DFT results

Crystal & System & Theory & Remark & Length of the new Cl-Al bond in the product [Å] \\
\hline
α-AlF$_{3}$(01$\bar{1}$2) with one extra AlF$_{3}$ formula unit & ligand transfer F* + GeCl4 → Cl* + GeFCl3, which hands Cl to the added Al atom (originally bonded to 5 F), 1.92 nm² surface cell & r2SCAN+rVV10 & the product has a lower form & 2.06 \\